HSEsol run on ordered AlAs0.2Sb0.8 [#160] finished: lowest zone-center optical phonon frequency (negative if imaginary) = 40.62 1/cm
PET-OMat-S (machine-learned potential) run on Au2SnSb2 [#166] finished: lowest zone-center optical phonon frequency (negative if imaginary) = 57.95 1/cm
HSE06 run on Ca5OSe4 [#119], constrained to the Cd5OSe4 lattice finished: lowest zone-center optical phonon frequency (negative if imaginary) = -38.38 1/cm
HSE06 run on Cd3Se2Te [#156], +3% isotropic strain within the (0001) plane finished: lowest zone-center optical phonon frequency (negative if imaginary) = 21.37 1/cm
HSE06 run on Ca2SiAl [#63] finished: lowest zone-center optical phonon frequency (negative if imaginary) = 118.4 1/cm
HSE06 run on CdZn4Se2Te3 [#160], ε_[1-100] = +1%, uniaxial finished: lowest zone-center optical phonon frequency (negative if imaginary) = 27.34 1/cm
HISS run on Fr3CsPt2H4 [#38], (100)-plane biaxial strain: +3%, cell clamped out of plane finished: lowest zone-center optical phonon frequency (negative if imaginary) = 15.76 1/cm
HSE06 run on In4GaP5 [I-4], -4.5% uniaxial strain along [100] finished: lowest zone-center optical phonon frequency (negative if imaginary) = 81.21 1/cm
PBEsol run on ordered Sn0.25Ge0.125Si0.625 [#156], -0.8% isotropic strain within the (0001) plane finished: lowest zone-center optical phonon frequency (negative if imaginary) = 44.31 1/cm
r2SCAN run on BaMgCu2P2 [#164], +1% isotropic strain within the (11-20) plane (remark: doubtful) finished: lowest zone-center optical phonon frequency (negative if imaginary) = 84.21 1/cm
PET-MAD-S 1.6 (machine-learned potential) run on NiAuPb2 [#164] finished: lowest zone-center optical phonon frequency (negative if imaginary) = 69.25 1/cm
PBEsol run on Ti3HfCN3 [I4mm] finished: lowest zone-center optical phonon frequency (negative if imaginary) = 175.5 1/cm, phonon-limited in-plane resistivity ρab at 300 K = 15.54 μΩ·cm, c-axis ρe-ph at 300 K = 25.78 μΩ·cm, λ = 0.549, 300 K electron mean free path = 5.071 nm
PBEsol run on Ba2ZrPbO6 [Fm-3m], -1% uniaxial strain along [111] finished: lowest zone-center optical phonon frequency (negative if imaginary) = -107.6 1/cm, relative permittivity εr (electronic contribution, averaged over directions) = 5.202, n∞ (orientational average) = 2.281, signed birefringence (nε − nω) = -0.010
r2SCAN run on MgV2O6 (magnesium metavanadate) [#12] finished: lowest zone-center optical phonon frequency (negative if imaginary) = 107.2 1/cm
HSEsol run on TaAs (tantalum monoarsenide) [#189] finished: lowest zone-center optical phonon frequency (negative if imaginary) = 25.74 1/cm
PET-OMat-S (machine-learned potential) run on Ta4CuAg2 [#65] finished: lowest zone-center optical phonon frequency (negative if imaginary) = 75.12 1/cm
PBEsol run on ordered Ge0.625Si0.375 [#38] finished: lowest zone-center optical phonon frequency (negative if imaginary) = 64.08 1/cm
r2SCAN run on LaIrGa3 [#107] finished: lowest zone-center optical phonon frequency (negative if imaginary) = 62.02 1/cm
PBEsol run on Ba4SiGeS4Se4 [#6], ε_[010] = +0.75%, uniaxial finished: lowest zone-center optical phonon frequency (negative if imaginary) = 47.68 1/cm, relative permittivity εr (electronic contribution, averaged over directions) = 5.622, n∞ (orientational average) = 2.371
r2SCAN+D3(BJ) run on K2MgH3F [Immm] finished: lowest zone-center optical phonon frequency (negative if imaginary) = 116.7 1/cm, relative permittivity εr (electronic contribution, averaged over directions) = 2.635, n∞ (orientational average) = 1.623
r2SCAN run on fluorite-type PtAl2 [Fm-3m] finished: lowest zone-center optical phonon frequency (negative if imaginary) = 238.0 1/cm
PBEsol run on Mg2La3Ag [#123] finished: lowest zone-center optical phonon frequency (negative if imaginary) = 57.41 1/cm, phonon-limited in-plane resistivity ρab at 300 K = 76.50 μΩ·cm, c-axis ρe-ph at 300 K = 92.32 μΩ·cm, λ = 0.701, 300 K electron mean free path = 2.495 nm
PBEsol run on CsCdP [P-6m2] finished: lowest zone-center optical phonon frequency (negative if imaginary) = 59.89 1/cm, directionally averaged lattice thermal conductivity κL at 300 K = 1.781 W/m·K, basal-plane (⊥ c) lattice thermal conductivity at T = 300 K = 2.203 W/m·K, κL,c(300 K) = 0.936 W/m·K, average lattice thermal conductivity of the isotopically pure crystal at 300 K = 1.798 W/m·K
PET-OMAD-S (machine-learned potential) run on ordered Hg0.25Zn0.75Te [#215] finished: lowest zone-center optical phonon frequency (negative if imaginary) = 31.67 1/cm